Simulation summary

pristine Ta(110), F atom (bonded to 3 Ta of the surface; one of 2 alike) of reacted WF6 (split into F4W (on Ta) and 2 × F (on Ta)), adsorbed at a surface density of 0.81 × 10¹⁴ per cm² / RPBE ΔSCF on r²SCAN+rVV10 geometries (remark: its lab check passed, but had no case like this; other products may be lower) / F 1s BE (vs. E_F, one-point calibration to experiment): 685.35 eV
CH2CNCCH2* → CH2CNCCH* + H* on Co/Si-terminated CoSi2(110) / harmonic transition-state theory on r²SCAN+rVV10//rev-vdW-DF2 (remark: the same calculation in rev-vdW-DF2 missed its lab check on barriers) / lg(k_fwd/s⁻¹) at 200 °C: 5.0 / lg(k_fwd/s⁻¹) at 300 °C: 6.3 / lg(k_fwd/s⁻¹) at 400 °C: 7.3 / log10 of the reverse rate constant in s⁻¹ at 300 °C, per site at unit coverages: 8.9